First-principles data

Formula, Space group, Method, a [Å], b lattice parameter [Å], c-axis length [Å], Volumetric mass density [g cm⁻³], Nearest-neighbor distance averaged over all atoms [Å], Smallest interatomic separation [Å]
orthorhombic B2CoNi, Pmn2_1, DFT-PBEsol, 2.971, 5.347, 3.879, 7.505, 1.943, 1.797